According to CCSD(T)//PBE0-D3(BJ), the gas-phase reaction GeH4 + H2S → GeH3(SH) + H2 (remark: not checked against measurements) has a ΔH(298 K) of reaction of -22.9 kJ/mol.
At the ωB97M-V//PBE0-D3(BJ) level, the gas-phase reaction CrO2Cl2 + HF → CrO2FCl + HCl (remark: not checked against measurements) shows a ΔH(298 K) of reaction of 3.6 kJ/mol, a ΔG (298 K, 1 bar) of 1 kJ/mol, a ΔG (500 K, 1 bar) of 0.0 kJ/mol and a ΔG (700 K, 1 bar) of -1 kJ/mol.
At the r²SCAN-D4//ωB97X-D3(BJ) level, the homogeneous gas-phase silylation step Ni(CH2CHCH2)2 + SiH4 → Ni(CH2CHCH2)(SiH3) + CH3CHCH2 (remark: not checked against measurements) shows a molar reaction enthalpy Δ_rH at T = 298 K of 115.3 kJ/mol.
At the r²SCAN-D4//PBE0-D3(BJ) level, the gas-phase reaction ZrCl3(NEtMe) → ZrCl3(NHMe) + C2H4 (remark: not checked against measurements) shows a ΔH(298 K) of reaction of 94.1 kJ/mol.
At the r²SCAN+rVV10//PBE0-D3(BJ) level, the gas-phase reaction MoO2I2 → MoO2I + I (remark: not checked against measurements) shows an enthalpy change for the reaction at 298 K of 295.6 kJ/mol.
At the ωB97M(2)//PBE0-D3(BJ) level, the gas-phase reaction Nb(NtBu)(NEt2)3 + NH3 → Nb(NtBu)(NH2)(NEt2)2 + HNEt2 (remark: not checked against measurements) shows a ΔH(298 K) of reaction of 11.3 kJ/mol.
At the r²SCAN-D4//PBE0-D3(BJ) level, the gas-phase reaction MoCp(allyl)(CO)2 + NH3 → MoCp(NH2)(CO)2 + propene (remark: not checked against measurements) shows a ΔH(298 K) of reaction of 63.1 kJ/mol.
At the RPBE//PBE0-D3(BJ) level, the gas-phase reaction Co(iPr-dad)2 → Co(CH3CH(CH3)NCHCHNH)(iPr-dad) + CH3CHCH2 (iPr-dad: 1,4-diisopropyl-1,4-diazabutadiene) (remark: not checked against measurements) shows an enthalpy change for the reaction at 298 K of 28.5 kJ/mol.
According to CCSD(T)//PBE0-D3(BJ), the gas-phase reaction Al(N(CH3)2)2Cp → Al(N(CH3)2)(CH3N)Cp + CH3 (remark: not checked against measurements) has an enthalpy change for the reaction at 298 K of 345.9 kJ/mol.
At the ωB97M(2)//PBE0-D3(BJ) level, the gas-phase reaction P(NEtMe)3 + H2O → P(NEtMe)2(OH) + HNEtMe (remark: not checked against measurements) shows a ΔH(298 K) of reaction of -16.3 kJ/mol.
At the optB88-vdW//PBE0-D3(BJ) level, the gas-phase reaction Mo(CH2CHCH2)Cp(CO)2 → MoCp(CO)2 + CH2CHCH2 (remark: not checked against measurements; a ground state's spin is unsure) shows an enthalpy change for the reaction at 298 K of 324.2 kJ/mol.
At the PBE0-D3(BJ) level, the gas-phase reaction SnH3(NMe2) → SnH4 + MeN=CH2 (remark: not checked against measurements) shows a ΔH(298 K) of reaction of 86.1 kJ/mol and an entropy of reaction at 298 K and 1 bar of 139 J/(mol K).